DFT results

Formula; System; Theory; Remark; Stable charge with the Fermi level at the VBM of amorphous In3GaZn2O8 [e]; Stable charge with the Fermi level at the CBM of amorphous In3GaZn2O8 [e]
oxygen-vacancy–sulfur complex near the interface of an amorphous HfO2 film on amorphous In3GaZn2O8; 0.1 Å from interface 1 on the amorphous HfO2 side; r²SCAN; "one site in one model; shallow levels aren't counted; includes a wider rearrangement of the stack"; 4; 0.00
Mg on In's site near the interface of amorphous Al2O3 on amorphous In3GaZn2O8; 2.4 Å into the amorphous In3GaZn2O8 from interface 1; HISS; "one site in one model; shallow levels aren't counted; includes a wider rearrangement of the stack"; 1; -1